With r²SCAN+rVV10, we obtain for hexagonal 2H-MoSe₂ (P63/mmc) with Se sites 1% occupied by F (3.2×10²⁰ dopants/cm³) (bulk layered crystal, periodic array of neutral dopants, at the undoped r2SCAN+rVV10 lattice, site symmetry m) (remark: not checked against measurements; another form is close in energy, and other methods may prefer it) an average F nearest-neighbor distance of 2.334 Å, a shortest F nearest-neighbor distance of 2.164 Å, a maximum F–ligand bond length of 2.675 Å, a distance of F from the ideal lattice position of 0.48 Å, a total magnetic moment per dopant of 1 μB and a mean NN distance dNN of the replaced atom (undoped host) of 2.530 Å.